Computed values

When WMo₂VO₈ (P2/m, #10) is calculated with r²SCAN, the volume is 10.7 A^3/atom.